Calculated properties

[PBE] In₂GaAlSb₄ (No. 1): energy difference ΔE with respect to the Pm ordered configuration = 0.455 meV/atom